ScSnO in P4/nmm, #129; r²SCAN; density 5.68 g/cm³; energy above competing phases 100 meV/atom; cohesive energy 5.58 eV/atom; states at Fermi level 0.21 per eV per atom
Ag$_2$SiSe$_3$ in Cc, #9; r²SCAN; density 5.57 g/cm³; energy above competing phases 11 meV/atom; cohesive energy 3.34 eV/atom
Y3Ni6Zn5 in Immm; r²SCAN; density 7.24 g/cm³; energy above competing phases 29 meV/atom; cohesive energy 3.79 eV/atom; states at Fermi level 0.62 per eV per atom
La4P3S in Cmmm; r2SCAN+rVV10; density 5.22 g/cm³; energy above competing phases 2 meV/atom; cohesive energy 5.86 eV/atom; states at Fermi level 0.24 per eV per atom
Ca$_2$SnO$_4$ in Pbam, #55; r²SCAN; density 4.79 g/cm³; energy above competing phases -26 meV/atom; cohesive energy 5.42 eV/atom
Sc$_5$Al$_2$O$_2$ in Imma, #74; r²SCAN; density 3.14 g/cm³; energy above competing phases 104 meV/atom; cohesive energy 5.27 eV/atom; states at Fermi level 0.60 per eV per atom
Ag$_8$Al in P-31m, #162; r²SCAN; density 9.64 g/cm³; energy above competing phases 20 meV/atom; cohesive energy 2.96 eV/atom; states at Fermi level 0.28 per eV per atom
In$_2$GeSe in I-42d, #122; r2SCAN+rVV10; density 5.42 g/cm³; energy above competing phases 13 meV/atom; cohesive energy 3.32 eV/atom
BaYZn$_2$Ge$_2$ in P6$_3$/mmc, #194; r²SCAN; density 5.88 g/cm³; energy above competing phases 28 meV/atom; cohesive energy 3.47 eV/atom; states at Fermi level 0.37 per eV per atom
Cu$_6$MnTaSe$_8$ in F-43m, #216; HSE; density 5.53 g/cm³; energy above competing phases 63 meV/atom
Ru$_2$GeP in P2$_1$/m, #11; r²SCAN; density 9.10 g/cm³; energy above competing phases -17 meV/atom; cohesive energy 5.45 eV/atom; states at Fermi level 0.25 per eV per atom
Mg$_3$ReH$_7$ in P6$_3$/mmc, #194; r²SCAN; density 4.16 g/cm³; energy above competing phases -78 meV/atom; cohesive energy 2.95 eV/atom
Mo$_2$O$_5$ in I-4, #82; HSE; density 4.96 g/cm³; energy above competing phases 44 meV/atom
Nb$_5$Rh in Cmmm, #65; r²SCAN; density 9.14 g/cm³; energy above competing phases 25 meV/atom; cohesive energy 6.46 eV/atom; states at Fermi level 0.78 per eV per atom
Fe$_8$Al$_2$Ge in C2/m, #12; r²SCAN; density 7.04 g/cm³; energy above competing phases 37 meV/atom; cohesive energy 4.52 eV/atom; states at Fermi level 0.52 per eV per atom
Bi$_6$GaO$_{12}$ in R-3, #148; r²SCAN; density 9.16 g/cm³; energy above competing phases 141 meV/atom; cohesive energy 3.84 eV/atom; states at Fermi level 0.56 per eV per atom
PbFCl-type CaClF; r²SCAN; density 3.06 g/cm³; energy above competing phases -28 meV/atom; cohesive energy 4.94 eV/atom
MnFeB$_2$ in Pmc2$_1$, #26; r²SCAN; density 6.61 g/cm³; energy above competing phases 18 meV/atom; cohesive energy 5.44 eV/atom; states at Fermi level 0.46 per eV per atom
wolframite-type ZnWO$_4$; r2SCAN+rVV10; density 7.98 g/cm³; energy above competing phases -75 meV/atom; cohesive energy 5.74 eV/atom; vs observed: density 7.872 g/cm³ (sanmartinite (wolframite type), 298 K, X-ray density, X-ray diffraction)
hexagonal BaTiO$_3$ in P6$_3$/mmc, #194; r²SCAN; density 5.86 g/cm³; energy above competing phases 8 meV/atom; cohesive energy 6.45 eV/atom; vs observed: density 5.806 g/cm³ (hexagonal)
TiCoNi$_2$ in Amm2, #38; r²SCAN; density 8.13 g/cm³; energy above competing phases 33 meV/atom; cohesive energy 5.02 eV/atom; states at Fermi level 0.40 per eV per atom
Sc2Pt4GaGe in Amm2; r²SCAN; density 12.69 g/cm³; energy above competing phases 5 meV/atom; cohesive energy 5.77 eV/atom; states at Fermi level 0.28 per eV per atom
KGdTe$_2$ in R-3m, #166; r²SCAN; density 5.16 g/cm³; energy above competing phases -153 meV/atom; cohesive energy 4.00 eV/atom
DyO(NO3) in Aem2; HSE; density 4.74 g/cm³; energy above competing phases 12 meV/atom
α-CdSO4 in Pmn2_1; r2SCAN+rVV10; density 4.82 g/cm³; energy above competing phases -111 meV/atom; cohesive energy 4.22 eV/atom; vs observed: density 4.691 g/cm³ (given as specific gravity)
NiTi$_4$S$_8$ in C2/m, #12; r²SCAN; density 3.67 g/cm³; energy above competing phases -2 meV/atom; cohesive energy 5.04 eV/atom; states at Fermi level 0.33 per eV per atom
PtAlGe in F-43m; r²SCAN; density 9.40 g/cm³; energy above competing phases 55 meV/atom; cohesive energy 5.07 eV/atom; states at Fermi level 0.34 per eV per atom
Cr$_4$SiS$_8$ in F-43m, #216; r²SCAN; density 3.48 g/cm³; energy above competing phases 47 meV/atom; cohesive energy 4.17 eV/atom
Mg4Te3Se in P-4m2; r2SCAN+rVV10; density 3.70 g/cm³; energy above competing phases 19 meV/atom; cohesive energy 3.31 eV/atom
La3Pt4In7 in C2/m; r²SCAN; density 10.24 g/cm³; energy above competing phases 10 meV/atom; cohesive energy 4.55 eV/atom; states at Fermi level 0.49 per eV per atom
SrTiTeO$_6$ in P312, #149; r²SCAN; density 4.76 g/cm³; energy above competing phases -39 meV/atom; cohesive energy 5.32 eV/atom
Li$_2$Ni$_3$F$_8$ in C2/m, #12; r²SCAN; density 3.94 g/cm³; energy above competing phases 41 meV/atom; cohesive energy 4.35 eV/atom